SnO2 glass, reaction Sn-O + HBr → Sn-Br + H-O of one molecule with one Sn-O bond, for one 2.17 Å Sn–O linkage taken as typical, its target Sn having 6 bonds to O and its leaving O bridging 3 Sn at 101° and 106° to the linkage, computed before adding the molecule by r2SCAN+rVV10 (remark: a learned potential made the glass) -> atoms-in-molecules (AIM) charge on the Sn undergoing attack 2.55 e, Bader charge q(O) of the leaving atom -1.28 e
ZnSnO3 glass, reaction Sn-O + H2O → Sn-OH + H-O of one molecule with one Sn-O bond, at one 2.29 Å bond picked for a low product, with the attacked Sn bonded to 6 O, and the leaving O to 2 Zn and 2 Sn at angles of 97°, 102° and 133° to the bond, before the molecule comes by r2SCAN+rVV10 (remark: a learned potential made the glass) -> atoms-in-molecules (AIM) charge on the Sn undergoing attack 2.55 e, Bader charge q(O) of the leaving atom -1.26 e